DFT results

HSE06 gives rhombohedral In6O12W (space group R-3, #148) (-1.5% biaxial strain in the (11-20) plane) a theoretical band gap of 3.8 eV.
HSE06 gives hexagonal NiPdSn (space group P-62m, #189) a theoretical band gap of 0.0 eV.
vdW-DF-cx predicts that Cd3SnSe2Te2 (space group R3m) has a theoretical band gap of 0.0 eV.
HSE06 predicts that orthorhombic NbNiSi3 (space group Cmmm, #65) (+1.6% uniaxial strain along [001], other dimensions held) has a theoretical band gap of 0.0 eV.
MN15 predicts that InAl4As4Sb (space group I-4m2) (+2.4% biaxial strain in the (001) plane) has a theoretical band gap of 2.6 eV.
HSE06 gives monoclinic K2O5Zr2 (space group C2/m, #12) a theoretical band gap of 5.3 eV.
evGW0@r2SCAN predicts that In2Ga3As5 (space group Imm2) (+1% biaxial strain in the (001) plane) has a theoretical band gap of 0.8 eV. When Ga0.6In0.4As (alloy, F-43m) is measured, the band gap is 0.9 eV (polycrystal, direct, n-type, extrapolated to 0 K, optical absorption).
HSEsol gives tetragonal AlNaO4Si (space group I-4, #82) a theoretical band gap of 6.7 eV.
HSE06 predicts that tetragonal Al2LuO6Y (space group P4/mmm, #123) (on the lattice of LaLuAl2O6) has a theoretical band gap of 4.4 eV.
rSCAN predicts that hexagonal Al2Ga6Lu (space group P6/mmm, #191) has a theoretical band gap of 0.0 eV.
HSE06 gives Sr3Ga2As4 (space group C2/m) (remark: doubtful) a theoretical band gap of 0.3 eV.
PBEsol gives orthorhombic BeCu2GeS4 (space group Fmm2, #42) (remark: doubtful: it relaxed to a cell whose proportions differ from the given one's by over 8%) a theoretical band gap of 0.4 eV.
MS2 gives hexagonal TeZr (space group P6_3/mmc, #194) (on the lattice of TiTe) a theoretical band gap of 0.0 eV.
HSE06 predicts that SrAg2Sn3 (space group P6/mmm) (on the lattice of SrAg2Al3) has a theoretical band gap of 0.0 eV.
HSE12s predicts that a sheet of Sn4Se3Te has a theoretical band gap of 1.4 eV.
N12-SX gives tetragonal CaGaPt2Si (space group P4/nmm, #129) a theoretical band gap of 0.0 eV.